{"formula": "Sc4InGaC2", "sg": "P-6m2, #187", "xc": "r2SCAN meta-GGA", "unscreened free-carrier plasma energy ħω_p [eV]": 4.04, "smallest eigenvalue of the unscreened plasma frequency tensor [eV]": 0.43, "lowest plasmon energy [eV]": 12.65, "quasi-static Q_LSPR (−ε_1/ε_2) at 633 nm": 0.04, "solar-weighted absorptance of an optically thick sample [%]": 47, "VLT (10 nm film) [%]": 37}
{"formula": "La12Ni6P", "sg": "Im-3, #204", "xc": "r2SCAN meta-GGA", "unscreened free-carrier plasma energy ħω_p [eV]": 1.93, "lowest plasmon energy [eV]": 10.96, "quasi-static Q_LSPR (−ε_1/ε_2) at 633 nm": 0.23, "solar-weighted absorptance of an optically thick sample [%]": 39, "VLT (10 nm film) [%]": 28, "mean imaginary dielectric constant ε₂ due to interband transitions at wavelengths of 800 to 2500 nm": 46}
{"formula": "PdPt3As", "sg": "Cmcm, #63", "xc": "r2SCAN meta-GGA", "unscreened free-carrier plasma energy ħω_p [eV]": 5.36, "smallest eigenvalue of the unscreened plasma frequency tensor [eV]": 5.02, "lowest plasmon energy [eV]": 22.39, "quasi-static Q_LSPR (−ε_1/ε_2) at 633 nm": 0.28, "solar-weighted absorptance of an optically thick sample [%]": 35, "VLT (10 nm film) [%]": 25}
{"formula": "Ta2Al3", "sg": "Fdd2, #43", "xc": "r2SCAN meta-GGA", "unscreened free-carrier plasma energy ħω_p [eV]": 3.47, "smallest eigenvalue of the unscreened plasma frequency tensor [eV]": 3.38, "lowest plasmon energy [eV]": 18.79, "solar-weighted absorptance of an optically thick sample [%]": 46, "VLT (10 nm film) [%]": 25, "hyperbolic window width [eV]": 0.00}
{"formula": "SrMg2In", "sg": "P4/nmm", "xc": "r2SCAN meta-GGA", "unscreened free-carrier plasma energy ħω_p [eV]": 4.16, "smallest eigenvalue of the unscreened plasma frequency tensor [eV]": 1.72, "lowest plasmon energy [eV]": 10.28, "quasi-static Q_LSPR (−ε_1/ε_2) at 633 nm": 0.50, "solar-weighted absorptance of an optically thick sample [%]": 32, "VLT (10 nm film) [%]": 25}
{"formula": "MgHfZn17", "sg": "R3m, #160", "xc": "r2SCAN meta-GGA", "unscreened free-carrier plasma energy ħω_p [eV]": 4.00, "lowest plasmon energy [eV]": 12.67, "quasi-static Q_LSPR (−ε_1/ε_2) at 633 nm": 0.04, "solar-weighted absorptance of an optically thick sample [%]": 31, "VLT (10 nm film) [%]": 10, "hyperbolic window width [eV]": 0.00}
{"formula": "Ca2MgCu3As4", "sg": "P-4m2", "xc": "r2SCAN meta-GGA", "unscreened free-carrier plasma energy ħω_p [eV]": 4.54, "smallest eigenvalue of the unscreened plasma frequency tensor [eV]": 0.50, "lowest plasmon energy [eV]": 14.83, "solar-weighted absorptance of an optically thick sample [%]": 53, "VLT (10 nm film) [%]": 36, "hyperbolic window width [eV]": 1.10}
{"formula": "MgZn4In", "sg": "F-43m, #216", "xc": "r2SCAN meta-GGA", "unscreened free-carrier plasma energy ħω_p [eV]": 8.36, "lowest plasmon energy [eV]": 11.78, "quasi-static Q_LSPR (−ε_1/ε_2) at 633 nm": 2.8, "solar-weighted absorptance of an optically thick sample [%]": 10, "VLT (10 nm film) [%]": 14, "mean imaginary dielectric constant ε₂ due to interband transitions at wavelengths of 800 to 2500 nm": 112}
{"formula": "LaPt2GaSi", "sg": "P4/nmm, #129", "xc": "r2SCAN meta-GGA", "unscreened free-carrier plasma energy ħω_p [eV]": 4.33, "smallest eigenvalue of the unscreened plasma frequency tensor [eV]": 2.04, "lowest plasmon energy [eV]": 14.78, "quasi-static Q_LSPR (−ε_1/ε_2) at 633 nm": 0.22, "solar-weighted absorptance of an optically thick sample [%]": 41, "VLT (10 nm film) [%]": 35}
{"formula": "Y3Mg3Pt2Ag", "sg": "P-62m", "xc": "r2SCAN meta-GGA", "unscreened free-carrier plasma energy ħω_p [eV]": 3.75, "smallest eigenvalue of the unscreened plasma frequency tensor [eV]": 2.97, "lowest plasmon energy [eV]": 12.15, "quasi-static Q_LSPR (−ε_1/ε_2) at 633 nm": 0.27, "solar-weighted absorptance of an optically thick sample [%]": 35, "VLT (10 nm film) [%]": 27}
{"formula": "SnAs3", "sg": "R-3m", "xc": "r2SCAN meta-GGA", "unscreened free-carrier plasma energy ħω_p [eV]": 3.88, "smallest eigenvalue of the unscreened plasma frequency tensor [eV]": 3.59, "lowest plasmon energy [eV]": 16.98, "solar-weighted absorptance of an optically thick sample [%]": 50, "VLT (10 nm film) [%]": 22, "hyperbolic window width [eV]": 0.00}
{"formula": "TiNb5Mn6", "sg": "Immm", "xc": "r2SCAN meta-GGA", "unscreened free-carrier plasma energy ħω_p [eV]": 4.99, "smallest eigenvalue of the unscreened plasma frequency tensor [eV]": 4.73, "lowest plasmon energy [eV]": 11.09, "solar-weighted absorptance of an optically thick sample [%]": 40, "VLT (10 nm film) [%]": 8, "hyperbolic window width [eV]": 0.00}